ωB97M-V//r²SCAN+rVV10 gives hexafluorobutadiene adsorbed on dried amorphous SiO2, with strained, exposed Si and 1.4 free OH per nm² (coverage 0.69 per nm², intact) (remark: the same calculation in r2SCAN+rVV10 missed its lab check; one small patch, and a learned potential made the glass; the surface is metastable, as it has a lower form; at best metastable, as a reacted form is lower in r2SCAN+rVV10) an energy of adsorption, negative when adsorption is favorable of -0.66 eV.

RPBE-D3//r²SCAN+rVV10 predicts that AlCl3 adsorbed on Si(111), with one F on each top Si atom (coverage 0.87 per nm², intact) (remark: not checked against measurements; an idealized termination; counts from the monomer, though the vapour can be largely dimers) has an energy of adsorption, negative when adsorption is favorable of -0.36 eV.

ωB97M-V//r²SCAN+rVV10 predicts that O2 adsorbed on the hydroxylated α-Al2O3 (0001) surface (15.3 bridging OH nm⁻²) (coverage 0.73 per nm², intact) (remark: not checked against measurements) has an energy of adsorption, negative when adsorption is favorable of -0.14 eV.

rev-vdW-DF2//r²SCAN+rVV10 gives Ti(OMe)4 adsorbed on hydroxylated monoclinic HfO2(-111), with 2.3 terminal OH and 2.3 bridging OH per nm² (coverage 0.76 per nm², intact) (remark: not checked against measurements; counts from the monomer, though the vapour can be largely dimers; a bond of the surface opens) an energy of adsorption, negative when adsorption is favorable of -3.18 eV.